DFT results

formula & system & method & remark & result \\
\hline
amorphous gallium-zinc oxide (1:1 Ga:Zn) & Ga atom (bonded to 4 O; 2.50 Å from the defect) at interstitial H (charge +1; as a hydroxyl; nearest metals Ga at 2.4 Å, Ga at 2.5 Å, Ga at 2.5 Å, Zn at 2.6 Å and Zn at 2.7 Å) & r2SCAN & such values missed their lab check; a learned potential made the glass; the sign means little, as η is near 1 & quadrupole coupling C_Q of ⁷¹Ga 12.4 MHz; field-gradient asymmetry η 0.95 \\
amorphous InGaZnO4 & Ga atom (bonded to 3 O and 2 H; to 4 O without the defect; 1.69 Å from the defect) at an O vacancy holding two H (charge 0; as two H on metals; the missing O was bonded to 2 Ga and 1 Zn; nearest metals Ga at 1.7 Å, Ga at 1.9 Å, Zn at 2.0 Å, Zn at 3.8 Å and In at 3.9 Å) & r2SCAN & such values missed their lab check; a learned potential made the glass & quadrupole coupling C_Q of ⁷¹Ga 20.2 MHz; field-gradient asymmetry η 0.44 \\
amorphous indium-gallium oxide (1:5 In:Ga) & Ga atom (bonded to 5 O; 3.70 Å from the defect) at an O vacancy holding two H (charge +2; as one H on metal and a hydroxyl; the missing O was bonded to 3 Ga; nearest metals Ga at 2.0 Å, Ga at 2.2 Å, Ga at 2.6 Å, Ga at 3.2 Å and Ga at 3.4 Å) & HSE06 on r2SCAN geometries & such values missed their lab check; a learned potential made the glass & quadrupole coupling C_Q of ⁷¹Ga 20.9 MHz \\
amorphous indium-gallium oxide (1:1 In:Ga) & Ga atom (bonded to 4 O; 3.80 Å from the defect) at interstitial H (charge -1; as a hydroxyl; nearest metals In at 2.6 Å, In at 2.7 Å, Ga at 2.8 Å, In at 2.8 Å and In at 3.0 Å) & r2SCAN & such values missed their lab check; a learned potential made the glass; the structure isn't a minimum in HSE06; metals trap two of the electrons, and in HSE06 such forms are almost never as stable as charge +1; includes a lasting rearrangement of the glass & quadrupole coupling C_Q of ⁷¹Ga -10.5 MHz; field-gradient asymmetry η 0.56 \\